{"compound": "Fe5Al3B2", "space_group": "P4/mbm", "method": "r2SCAN", "ΔHf [eV per atom]": -0.2}
{"compound": "BiIrSe", "space_group": "#198", "method": "HSE06+D3", "theoretical lowest direct bandgap [eV]": 1.69, "theoretical fundamental gap including spin–orbit effects [eV]": 1.18, "theoretical density [g/cm³]": 13.26, "decomposition energy (negative if stable) [meV atom⁻¹]": -132, "experiment": "density = 12.82 g/cm³ (pyrite type, 298 K, ordered, X-ray density)"}
{"compound": "BaZr(AsO4)2", "space_group": "C2/m", "method": "r2SCAN", "self-trapped hole (STH) level above Ev [eV]": 2.87, "hole self-trapping energy [eV]": 1.265}
{"compound": "Sr6MgHf(BO3)6", "space_group": "R-3", "method": "HSE06", "theoretical electronic band gap [eV]": 6.7}